{"compound": "melt-quenched amorphous Sr20Ti20O60", "system": "Cl interstitial defect, site-averaged", "method": "HSE06", "remark": "this method failed its lab check; a learned potential made the glass", "Hubbard correlation energy U_eff of the center with charge 0 [eV]": -0.79}
{"compound": "amorphous ZrO2", "system": "I on O's site, mean over sites", "method": "HSE06", "remark": "this method failed its lab check; a learned potential made the glass; only 2 of 6 sites gave a value", "Hubbard correlation energy U_eff of the center with charge 0 [eV]": 0.31}
{"compound": "melt-quenched amorphous La20Al20O60", "system": "Sb at the Al position, site-averaged", "method": "HSE06", "remark": "this method failed its lab check; a learned potential made the glass", "Hubbard correlation energy U_eff of the center with charge +1 [eV]": -0.86, "Hubbard correlation energy U_eff of the center with charge 0 [eV]": 2.31}
{"compound": "melt-quenched amorphous La18.18Si18.18O63.64", "system": "Zr at the La position, site-averaged", "method": "HSE06", "remark": "this method failed its lab check; a learned potential made the glass", "Hubbard correlation energy U_eff of the center with charge 0 [eV]": -0.06}
{"compound": "melt-quenched amorphous Ta28.57O71.43", "system": "Fe at the Ta position, site-averaged", "method": "HSE06", "remark": "this method failed its lab check; a learned potential made the glass; only 3 of 6 sites gave a value", "Hubbard correlation energy U_eff of the center with charge -1 [eV]": 0.30}
{"compound": "melt-quenched amorphous Al25Hf12.5O62.5", "system": "Sn at the Hf position, site-averaged", "method": "HSE06", "remark": "this method failed its lab check; a learned potential made the glass", "Hubbard correlation energy U_eff of the center with charge -1 [eV]": -0.73}
{"compound": "InGaZnO4 glass", "system": "Mn atom occupying a Ga site (Mn_{Ga}), mean over sites", "method": "HSE06", "remark": "this method failed its lab check; a learned potential made the glass", "Hubbard correlation energy U_eff of the center with charge +1 [eV]": 1.11, "Hubbard correlation energy U_eff of the center with charge 0 [eV]": 1.50}
{"compound": "melt-quenched amorphous Al40O60", "system": "Os at the Al position, site-averaged", "method": "HSE06", "remark": "this method failed its lab check; a learned potential made the glass", "Hubbard correlation energy U_eff of the center with charge +2 [eV]": 1.32, "Hubbard correlation energy U_eff of the center with charge +1 [eV]": 1.23, "Hubbard correlation energy U_eff of the center with charge 0 [eV]": 0.93}
{"compound": "amorphous Y2O3", "system": "interstitial Cu, mean over sites", "method": "HSE06", "remark": "this method failed its lab check; a learned potential made the glass", "Hubbard correlation energy U_eff of the center with charge +2 [eV]": 1.30, "Hubbard correlation energy U_eff of the center with charge +1 [eV]": 2.56, "Hubbard correlation energy U_eff of the center with charge 0 [eV]": -0.59}
{"compound": "melt-quenched amorphous Al25Si12.5O62.5", "system": "electrons trapped by the film itself, site-averaged", "method": "HSE06", "remark": "this method failed its lab check; a learned potential made the glass; HSE06 spreads holes too much in silica", "Hubbard correlation energy U_eff of the center with charge -1 [eV]": -0.82}
{"compound": "melt-quenched amorphous Al42.86N14.29O42.86", "system": "Si at the Al position, site-averaged", "method": "HSE06", "remark": "this method failed its lab check in oxides; a learned potential made the glass", "Hubbard correlation energy U_eff of the center with charge 0 [eV]": -1.02}
{"compound": "amorphous SiO2", "system": "interstitial Zn, mean over sites", "method": "HSE06", "remark": "this method failed its lab check; a learned potential made the glass; HSE06 spreads holes too much in silica", "Hubbard correlation energy U_eff of the center with charge +1 [eV]": 0.56}
{"compound": "melt-quenched amorphous Zr16.67Si16.67O66.67", "system": "H at the O position, site-averaged", "method": "HSE06", "remark": "this method failed its lab check; a learned potential made the glass; only 1 of 6 sites gave a value", "Hubbard correlation energy U_eff of the center with charge 0 [eV]": -0.77}
{"compound": "amorphous La2O3", "system": "interstitial Au, mean over sites", "method": "HSE06", "remark": "this method failed its lab check; a learned potential made the glass", "Hubbard correlation energy U_eff of the center with charge +2 [eV]": -0.76, "Hubbard correlation energy U_eff of the center with charge +1 [eV]": 2.57, "Hubbard correlation energy U_eff of the center with charge 0 [eV]": -1.75}
{"compound": "melt-quenched amorphous Hf18.18Si18.18N18.18O45.45", "system": "C at the O position, site-averaged", "method": "HSE06", "remark": "this method failed its lab check in oxides; a learned potential made the glass", "Hubbard correlation energy U_eff of the center with charge +1 [eV]": 0.18, "Hubbard correlation energy U_eff of the center with charge 0 [eV]": 0.05, "Hubbard correlation energy U_eff of the center with charge -1 [eV]": 0.37}
{"compound": "amorphous Sc2O3", "system": "Ti on Sc's site, mean over sites", "method": "HSE06", "remark": "this method failed its lab check; a learned potential made the glass", "Hubbard correlation energy U_eff of the center with charge 0 [eV]": 1.13}